First-principles data

rhombohedral In2Zn3Se6 in R3 was studied in r²SCAN+rVV10, where its ΔH_f equals -0.75 eV atom⁻¹.
Within r2SCAN, tetragonal InNi2Ti2Sb in I-42d is found to have a bulk elastic modulus of 134 GPa.
Within r2SCAN, orthorhombic Ag2Mg9La3 in Immm is found to have a nearest-neighbour bond length d(Mg–Ag) of 2.83 Å, a nearest-neighbour Mg–Mg distance of 2.99 Å, a nearest-neighbour bond length d(La–Ag) of 3.24 Å and a nearest-neighbour bond length d(La–Mg) of 3.41 Å.
tetragonal BiHf2Sb in P4mm was studied in r2SCAN, where its Hf 5d electron count per atom (filled states) equals 3.1, its hafnium 5d band centre (filled states only, Fermi level at zero) equals -1.85 eV, its Bi 6s electron count per atom (filled states) equals 1.7, its bismuth 6s band centre (filled states only, Fermi level at zero) equals -10.86 eV, its Bi 6p electron count per atom (filled states) equals 3.4 and its bismuth 6p band centre (filled states only, Fermi level at zero) equals -2.56 eV.